YPdAu2 (space group Pmmn) / LDA / magnetic moment per atom 0.00 Bohr magnetons per atom
Ca2Au3Ga5 (space group Ibam) / r2SCAN / magnetic moment per atom 0.00 Bohr magnetons per atom
HfSn₁₅H₆₄ (space group #1) / rev-vdW-DF2 / magnetic moment per atom 0.00 Bohr magnetons per atom
Mn5Ir2 (space group C2/m) / r2SCAN (remark: the magnetic order is undecided) / magnetic moment per atom 0.00 Bohr magnetons per atom
RbMoO₂(AsO₄) (space group #70) / HSE06 / magnetic moment per atom 0.00 Bohr magnetons per atom
Cu2ZnO4 (space group I41/amd) / r²SCAN+U+rVV10 / magnetic moment per atom 0.00 Bohr magnetons per atom
GeNb2O6 (space group C2/c) / HSE06 / magnetic moment per atom 0.00 Bohr magnetons per atom
Y₃Si₄ (space group #63) / r2SCAN / magnetic moment per atom 0.00 Bohr magnetons per atom
alpha-ThC₂ / r²SCAN+rVV10 / magnetic moment per atom 0.00 Bohr magnetons per atom
AcMgGa2 (space group Pnma) / PBEsol / magnetic moment per atom 0.00 Bohr magnetons per atom
Hf₃InC₂ MAX phase / r2SCAN / magnetic moment per atom 0.00 Bohr magnetons per atom
Ag2GeTeS2 (space group Imm2) / r2SCAN / magnetic moment per atom 0.00 Bohr magnetons per atom
Na₂SiAs₂ (space group #72) / rev-vdW-DF2 / magnetic moment per atom 0.00 Bohr magnetons per atom
CaPbTe₂ (space group #123) / r²SCAN+rVV10 / magnetic moment per atom 0.00 Bohr magnetons per atom
AgSn₃Te₄ (space group #166) / r²SCAN+rVV10 / magnetic moment per atom 0.00 Bohr magnetons per atom
Pd₈IrSe₁₅ (space group #1) / r²SCAN+rVV10 / magnetic moment per atom 0.00 Bohr magnetons per atom
AgIn₃Sb₂Te₂ (space group #35) / r²SCAN+rVV10 / magnetic moment per atom 0.00 Bohr magnetons per atom
Ba₂CuAlF₉ (space group #4) / r²SCAN+U (remark: the magnetic order is undecided) / magnetic moment per atom 0.08 Bohr magnetons per atom
VP₂ (space group #12) / r2SCAN / magnetic moment per atom 0.00 Bohr magnetons per atom
NdPd4As2 (space group P42/mnm) / r2SCAN (remark: 4f moments left out) / magnetic moment per atom 0.00 Bohr magnetons per atom
MgCdGe (space group #189) / r2SCAN / magnetic moment per atom 0.00 Bohr magnetons per atom
pyrochlore Cd₂Ta₂O₇ / HSE06 / magnetic moment per atom 0.00 Bohr magnetons per atom
Ce2Mn3Cu9P7 (space group P-6) / r2SCAN (remark: the magnetic order is undecided) / magnetic moment per atom 0.00 Bohr magnetons per atom
Ba₂MgSi₂O₇ (space group #113) / HSE06 / magnetic moment per atom 0.00 Bohr magnetons per atom
Ba₂Ir₃O₉ (space group #197) / r2SCAN / magnetic moment per atom 0.00 Bohr magnetons per atom
ordered Ba₀.₀₆₂₅Ca₀.₉₃₇₅GeO₃ (space group #8) / r²SCANh / magnetic moment per atom 0.00 Bohr magnetons per atom
NbMoS₄ (space group #187) / rev-vdW-DF2 / magnetic moment per atom 0.00 Bohr magnetons per atom
Cs₁₅SrTa₈I₄₈ (space group #5) / r²SCAN+rVV10 (remark: the magnetic order is undecided) / magnetic moment per atom 0.12 Bohr magnetons per atom
InGaBr4 (space group P2/c) / r2SCAN / magnetic moment per atom 0.00 Bohr magnetons per atom
VNiAl (space group #63) / r2SCAN / magnetic moment per atom 0.00 Bohr magnetons per atom
Ru₅In₂Ga₉ (space group #139) / r2SCAN (remark: the magnetic order is undecided) / magnetic moment per atom 0.03 Bohr magnetons per atom
TiNiP (space group #62) / r2SCAN / magnetic moment per atom 0.00 Bohr magnetons per atom